Calculated properties

Calculations on hexagonal BiPd₃Te₂ (bismuth palladium telluride) (P6₃/mmc) (start: r²SCAN) with G0W0@r2SCAN yield a lifetime of electrons at 2 eV by G0W0 of 7.1 fs, an inelastic mean free path of electrons at 2 eV by G0W0 of 4.4 nm, a lifetime of holes at 2 eV by G0W0 of 6.9 fs, an inelastic mean free path of holes at 2 eV by G0W0 of 2.1 nm and an inelastic mean free path of electrons at 5 eV by G0W0 of 2.0 nm. Calculations on rhombohedral SbTe₄ (R3̄m) with G0W0@r2SCAN yield a lifetime of electrons at 2 eV by G0W0 of 6.0 fs, an inelastic mean free path of electrons at 2 eV by G0W0 of 5.0 nm, an inelastic mean free path of electrons at 5 eV by G0W0 of 3.4 nm, a lifetime of holes at 2 eV by G0W0 of 7.0 fs and an inelastic mean free path of holes at 2 eV by G0W0 of 6.7 nm. Calculations on tetragonal CuAg₂Au₃ intermetallic (P4/mmm) with G0W0@r2SCAN yield a lifetime of electrons at 2 eV by G0W0 of 17.2 fs, an inelastic mean free path of electrons at 2 eV by G0W0 of 25.0 nm, an inelastic mean free path of electrons at 5 eV by G0W0 of 4.1 nm, a lifetime of holes at 2 eV by G0W0 of 24.5 fs and an inelastic mean free path of holes at 2 eV by G0W0 of 4.6 nm. Calculations on V₂CAs MAX phase with G0W0@r2SCAN yield a lifetime of electrons at 2 eV by G0W0 of 3.3 fs, an inelastic mean free path of electrons at 2 eV by G0W0 of 1.0 nm, an inelastic mean free path of electrons at 5 eV by G0W0 of 0.4 nm, a lifetime of holes at 2 eV by G0W0 of 5.9 fs and an inelastic mean free path of holes at 2 eV by G0W0 of 2.5 nm.